Simulation summary

Crystal	Space group	System	Theory	Remark	Result
alpha-quartz SiO2	P3221	Cd on Si's site, in its lowest form at each charge	HSE	the supercell may bias an open shell's anisotropy; it may have changed its form; not checked against measurements	ΔE_form (+2% biaxial strain, (001) plane, q = -1, E_F at VBM) -306 meV
4H-SiC	-	O-for-C substitution next to an O-for-C substitution (OC–OC), energetically preferred configuration in each charge state	HSE	a charge isn't stable at this strain; not checked against measurements	ΔE_form (+2% biaxial strain, (001) plane, q = -1, E_F at VBM) -208 meV; E_form(ε = -1%) − E_form(ε = 0), uniaxial σ ∥ [100], q = -1, E_F = E_V, lowest-energy orientation -63 meV; E_form(ε = +1%) − E_form(ε = 0), uniaxial σ ∥ [100], q = -1, E_F = E_V, lowest-energy orientation -70 meV